First-principles data

According to r2SCAN+SOC, a (100)-oriented tetragonal Ir-Cu-Zn compound Ir3CuZn4 surface (I4/mmm, No. 139) (8.4 Å thin film) has a N(E) within ~0.2 eV of EF of 0.522 states/eV per atom.
At the DFT-PBEsol level, a (100)-oriented perovskite rubidium copper trifluoride surface (I4/mcm, No. 140) (11.8 Å thin film) shows a N(E) within ~0.2 eV of EF of 0.250 states/eV per atom.
At the hybrid DFT (HSE06) level, Nb3Ru (Immm) shows a N(E) within ~0.2 eV of EF of 0.472 states/eV per atom and a mean Fermi speed of 6.415 10⁵ m/s.
At the WC level, a (101)-oriented tetragonal La-Pd-Sn compound LaPd4Sn2 surface (I4/mcm, No. 140) (14.6 Å thin film) shows a N(E) within ~0.2 eV of EF of 0.521 states/eV per atom.
At the hybrid DFT (HSE06) level, a (10-10)-oriented hexagonal Ca-Zn-Sn compound CaZnSn surface (P6_3mc, No. 186) (4.0 Å thin film) shows a N(E) within ~0.2 eV of EF of 0.244 states/eV per atom.
According to DFT-PBEsol, orthorhombic Mg-Pd-Au compound MgPdAu6 (Fmmm, No. 69) has a N(E) within ~0.2 eV of EF of 0.310 states/eV per atom, a Hill-averaged shear modulus GH of 36.34 GPa, a polycrystalline Young's modulus (Hill) of 101.2 GPa, a νH of 0.393, a longitudinal sound velocity vl (polycrystalline) of 3.547 km s⁻¹ and a S-wave velocity of the polycrystalline material of 1.489 km s⁻¹.
At the DFT (r2SCAN) level, a slab cut parallel to the (100) plane of silver germanide (Ag8Ge) (approximately 9 Å thick, with Zn on the outermost Ag sites) shows a N(E) within ~0.2 eV of EF of 0.232 states/eV per atom.
At the rev-vdW-DF2 level, a slab cut parallel to the (100) plane of Ca-Pd-Bi compound Ca2Pd2Bi (thickness ≈ 8 Å, indices referred to the ordered cell) (remark: doubtful) shows a N(E) within ~0.2 eV of EF of 0.402 states/eV per atom.
According to DFT-PBEsol, the (100) surface of Ti2CuH2 (I4/mmm) (7.8 Å film) has a N(E) within ~0.2 eV of EF of 0.691 states/eV per atom.
At the r2SCAN+rVV10 level, a (010)-oriented monoclinic Cr-Pd-Au compound CrPd2Au6 surface (C2/m, No. 12) (7.9 Å thin film) (remark: not the ground state) shows a N(E) within ~0.2 eV of EF of 0.397 states/eV per atom, a near-EF spin polarization of 30.30 % and a maximum local spin moment of 4.091 Bohr magnetons.
At the SOGGA level, a (010)-oriented double perovskite MgLa2RhO6 surface (11.2 Å thin film) shows a N(E) within ~0.2 eV of EF of 0.470 states/eV per atom, a near-EF spin polarization of -72.58 % and a maximum local spin moment of 0.589 Bohr magnetons.
According to DFT (r2SCAN), the (001) surface of RhGe (Pnma) (12.9 Å film) has a N(E) within ~0.2 eV of EF of 0.432 states/eV per atom.